Computed values

Task: estimate the r2SCAN+D4 result for rhombohedral antimony.
Answer: enthalpy of formation 0.00 eV per atom
In the lab, Sb (amorphous, IV explosive) shows a formation enthalpy of 0.11 eV/atom (298 K).

Q: What does HSE06 hybrid DFT give for tetragonal CdMgSe2 in No. 115?
A: The enthalpy of formation is -1.08 eV per atom.